First-principles data

Al2UO6 in P-31m, trigonal by DFT (r2SCAN) => net moment 0.00 μB/atom
Cs2Pt2Bi2I in I4/mmm, tetragonal by r²SCAN+rVV10 => net moment 0.00 μB/atom
Li3PtSi in R3m, rhombohedral by DFT (r2SCAN) => net moment 0.00 μB/atom
Li2BeSiS4 in I-4, tetragonal by DFT (r2SCAN) => net moment 0.00 μB/atom
Li4ZnTeO6 in C2, monoclinic by DFT (r2SCAN) => net moment 0.00 μB/atom
CsMnAuTe2 in Cmme by r²SCAN+rVV10 => net moment 0.00 μB/atom
Sr2Ir3Pt in R-3m, rhombohedral by DFT (r2SCAN) => net moment 0.11 μB/atom
Ca2PtH4 in I4/mmm by DFT (r2SCAN) => net moment 0.00 μB/atom